clean GaN(10-10), strained by +3.0% in its plane, neutral C atom on N's site, 1.40 nm² cell / r2SCAN+rVV10 / mean length of the C atom's bonds to the host (in the top atomic layer): 1.94 Å / mean length of the C atom's bonds to the host (in the second atomic layer): 1.96 Å / mean length of the C atom's bonds to the host (in the third atomic layer): 2.01 Å / mean length of the C atom's bonds to the host (in the fourth atomic layer): 1.96 Å / mean length of the C atom's bonds to the host (in the sixth atomic layer): 2.00 Å
the aqueous conversion of [Hf(HO2)(OH)3(H2O)2] (distorted pentagonal bipyramidal, singlet, ligand bound by 1 O and 1 OH, protonated at coordinated O) to [Hf(HO2)(OH)3(H2O)] (octahedral, singlet, ligand bound by 1 O and 1 OH, protonated at coordinated O), balanced by liquid water; ligand, in any protonation state: peroxide / PBE0-D3(BJ)/SMD//B3LYP-D4 with no outer waters (remark: not checked against measurements) / standard Gibbs energy change at 25 °C: -5.4 kJ/mol
amorphous mixed oxide of indium, gallium and zinc in the atomic proportions 2:1:1, O atom (bonded to 4 In; 3.45 Å from the defect) at interstitial H (charge -1; as H on metal; nearest metals Ga at 1.5 Å, In at 2.3 Å, In at 2.9 Å, In at 3.1 Å and In at 3.3 Å) / LAK on r2SCAN geometries (remark: such values missed their lab check; a learned potential made the glass; usually not the lowest form at this charge; includes a lasting rearrangement of the glass) / quadrupole coupling C_Q of ¹⁷O: 1.45 MHz
the gas-phase dissociative electron attachment e⁻ + SiH2ClBr → SiH2Br + Cl⁻ / PBE0-D3(BJ)//ωB97X-D3(BJ) (remark: not checked against measurements) / thermochemical threshold energy at 0 K: 1.04 eV
single Ru adatom on Co(0001) with Sb in a quarter of its top layer / r2SCAN+rVV10 (remark: not checked against measurements; the adatom is metastable, as it's lower once it enters or rearranges the surface; the added element's arrangement is assumed) / hopping diffusion barrier in the easiest direction: 0.565 eV / barrier for exchange with a surface atom: 0.902 eV
elementary step Al(N(CH3)2)3* + Ta(CH3)3Cl2* → Al(N(CH3)2)3Cl* + Ta(CH3)3Cl* over Al3Ta(110) with Al termination / rev-vdW-DF2 / Ta-Cl distance in the transition state (breaking bond): 3.24 Å / Al-Cl distance in the transition state (forming bond): 2.86 Å / magnitude of the transition state's imaginary frequency (rigid slab): 105 cm-1 / zero-point correction to the forward barrier: 0.08 eV
gaseous GeOF2, name: difluorooxogermanium / ωB97X-D3(BJ) / Ge-O distance: 1.618 Å / Ge-F distance (center to ligand): 1.704 Å / F-Ge-F angle: 101 degrees / F-Ge-O angle: 129 degrees
gas-phase dissociative electron attachment e⁻ + PGMEA → CH3OCH2CHCH3⁻ (as loosely held pieces) + OAc, parent molecule: 1-methoxy-2-propyl acetate / B2GP-PLYP-D3(BJ)//ωB97X-D3(BJ) (remark: not checked against measurements) / thermochemical threshold energy at 0 K: 2.61 eV
clean Si(100)-p(2×2) with buckled dimers, C atom (in C4H10N; bonded to 2 H, N and C; one of 2 alike) of reacted SiH3(NEt2) (split into SiH3 (on Si) and C4H10N (on Si)), coverage 0.85 × 10¹⁴ cm⁻² / PBEsol ΔSCF on r2SCAN+rVV10 geometries (remark: its lab check passed, but had no case like this; other products may be lower) / core-level C 1s binding energy (from the vacuum level of the adsorbate-free surface, calibrated to one measured line): 290.50 eV
orthorhombic Pca2_1 HfO2 with Y and Ce on 12.5% and 6.25% of the cation sites and compensating V_O on 3.12% of the O sites, stress-free, one Hf26Y4Ce2O62 SQS, monodomain, 1 = long axis, 3 = polarization direction with fluorite as the nonpolar reference / DFT-r2SCAN (remark: not checked against measurements; the polar phase is strongly distorted) / piezoelectric constant d33: -1.0 pm/V / piezoelectric constant d31: 1.8 pm/V / piezoelectric constant d32: -1.7 pm/V / piezoelectric constant d15: 3.1 pm/V / piezoelectric constant d24: 9.8 pm/V / piezoelectric constant d33,f of a clamped film (along c): -1.11 pm/V
bcc W(110) / 3 atomic planes of N-terminated rock-salt TiN(111) / fcc Cu(111) junction, bottom-to-top order, 10:9:12 commensurate interface supercell (surface cells per layer), max. strain 2.2%, layer-to-layer twist of close-packed rows 0°, then 29° / DFT-PBEsol (remark: the same calculation in r2SCAN missed its lab check; an idealized interface) / work of adhesion (between the lower W and the TiN): 8.46 J/m² / work of adhesion (between the TiN and the upper Cu): 2.14 J/m²
hydroxylated monoclinic HfO2(-111), with 2.3 terminal OH and 2.3 bridging OH per nm², C atom (bonded to 3 H and C; one of 3 alike) of intact adsorbed AlEt3, coverage 0.76 per nm² / PBEsol ΔSCF on r2SCAN+rVV10 geometries (remark: its lab check passed, but had no case like this; a bond of the surface opens) / core-level C 1s binding energy (from the vacuum level of the adsorbate-free surface, calibrated to one measured line): 289.30 eV